Simulation summary

formula  space group  functional  average distance from the N site to its 4 nearest neighbors [Å]
Al3InN2As2  Cm, monoclinic  r2SCAN  2.109
Ga3N2Sb  Cm, monoclinic  r2SCAN  2.033
Ga2AlInN3As  Pm, monoclinic  r2SCAN  2.057
In5GaN2Bi4  C2  r2SCAN  2.132
SnCaN2O8  C2/m, monoclinic  HSE06  1.360
AlGa2InN2As2  Cm, monoclinic  r2SCAN  2.059
GaIn3NSb3  Pm, monoclinic  r2SCAN  2.257
AlGa3NSb3  Cm, monoclinic  r2SCAN  2.103
AlGaInN3  Cm, monoclinic  r2SCAN  2.004
Al5N3As2  Cm, monoclinic  r2SCAN  1.964
Hg3NI3  Pm, monoclinic  r2SCAN  2.192
Al2GaInN3As  Cm, monoclinic  r2SCAN  2.030
Al2Ga2NSb3  Cm, monoclinic  r2SCAN  2.091